| Compound | Space group | Case | Functional | Remark | Result |
|---|---|---|---|---|---|
| clean β-Ga₂O₃(010) surface | - | surface Ga atom (bonded to 3 O, and to C of the adsorbate; 0.1 Å above the adsorbate-free surface's top heavy atom; one of 2 alike) beside reacted AlMe3 (split into C2H6Al (on Ga and O) and CH3 (on Ga)), surface coverage 0.73 nm⁻² | r2SCAN on r2SCAN+rVV10 geometries | the surface is metastable, as it has a lower form; other products may be lower | Bader charge on Ga in the ground state 1.68 e; final-state Bader charge of Ga, including the core-hole charge 2.04 e; spread of initial-state Ga 2p3/2 binding-energy shifts over like sites (maximum minus minimum) 0.08 eV |
| W2C | P-31m | Ga migration by the vacancy mechanism, on W's site, paired with a vacancy of W | r²SCAN | - | Bader charge of Ga in the lowest-energy configuration 0.48 e; magnetic moment of Ga in the lowest-energy state 0 μB; relaxation volume in the lowest-energy state -1.9 Å^3; shortest Ga-C distance in the lowest-energy state 1.99 Å; shortest Ga-W distance in the lowest-energy state 2.54 Å |
| bare GaN(10-10) | - | surface Ga atom (bonded to H and 3 N; 0.1 Å above the adsorbate-free surface's top heavy atom; one of 2 alike) beside reacted trisilylamine (split into H7NSi3 (on N) and 2 × H (on Ga)), coverage 1.01 per nm² | r2SCAN on r2SCAN+rVV10 geometries | other products may be lower | Bader charge on Ga in the ground state 1.46 e; final-state Bader charge of Ga, including the core-hole charge 1.77 e |
| zinc blende gallium monophosphide | - | Si_P, charge -1, atom: Ga with 1 Si at 2.35 Å and 3 P at 2.37 Å, 2.3 Å from the defect | r²SCAN | - | ground-state Bader charge of Ga 0.56 e; Δq_Bader(Ga) relative to the pristine bulk -0.24 e |
| wurtzite aluminium nitride | - | V_N–Ga_Al center, charge +3, atom: Ga with 3 N at 1.86 to 1.87 Å, part of the defect | r²SCAN | - | ground-state Bader charge of Ga 1.47 e |
| 4H-carborundum | P6₃mc, #186 | Oᵢ–Ga_Si center, 4H polytype, charge +1, on the Si site with 4 C at 1.88 to 1.89 Å and the C site with 4 Si at 1.88 to 1.90 Å, atom: Ga with 3 C at 1.93 to 1.97 Å and 1 O at 2.08 Å, part of the defect | r²SCAN | - | ground-state Bader charge of Ga 1.30 e |
| zinc blende gallium(III) antimonide | - | V_Sb–V_Ga center, charge -2, atom: Ga with 4 Sb at 2.64 to 2.68 Å, 4.2 Å from the defect | r²SCAN | - | ground-state Bader charge of Ga 0.28 e; Δq_Bader(Ga) relative to the pristine bulk -0.03 e |
| HfN (hafnium(III) nitride) | Fm3̄m, #225 | substitutional Ga on the Hf site at the coherent (111) twin boundary with the mirror plane on the cation layer | r²SCAN | - | Bader charge on Ga at the site closest to the fault plane 0.38 e; distance between gallium and its closest atom, for Ga on the site nearest the fault plane 2.477 Å; net atomic charge of Ga from Bader analysis, far from the fault 1.59 e; distance between Ga and its closest neighboring atom, far from the fault 2.174 Å; relaxation volume far from the fault -2.3 Å^3 |